Calculated properties

triclinic As2OS2 (P1, triclinic), nanosheet, 2 monolayers; r²SCAN-L; ionization potential: 5.66 eV
triclinic BaSiTe3 (P-1, triclinic); DFT (PBEsol) (remark: doubtful); orientationally averaged effective hole mass (harmonic average): 0.396 m0
ordered MoS1.25Se0.5Te0.25, substitutional antimony impurity at the selenium site (Sb(Se)) (site 2 of 2) in a sheet, substitution level 1/8; hybrid DFT (HSE06); calculated highest occupied to lowest unoccupied eigenvalue gap: 0.610 eV; net μ_spin per cell: 1 μB; highest spin moment of any atom: 0.260 μB
hexagonal CMoNbRu (P-6m2, hexagonal), substitutional zirconium impurity at the niobium site (Zr(Nb)), substitution level 1/8; r²SCAN+SOC (remark: doubtful: it includes the strain energy of another functional's geometry); substitutional energy: -0.25 eV
orthorhombic Co2NiRb2S4 (Fmmm, orthorhombic); SevenNet-l3i5 (machine-learned potential) (remark: doubtful: it relaxed to a cell whose proportions differ from the given one's by over 8%; without LO-TO splitting); maximum zone-center phonon frequency (no LO-TO splitting): 426 1/cm
orthorhombic ordered Cs0.75K0.25Cl (Cmmm, orthorhombic), neutral potassium vacancy (V(K)), 32-atom supercell, referenced to the pure elements; DFT (r2SCAN); energy of formation: 5.60 eV
orthorhombic BeCsF3 (P2_12_12_1, orthorhombic), (001) slab, thickness t = 6.5 Å; DFT (r2SCAN); surface energy γ: 0.14 J/m2
tetragonal La2Sr (I4/mmm, tetragonal), (110) slab, thickness t = 5.3 Å; hybrid DFT (HSE06); electron work function: 2.51 eV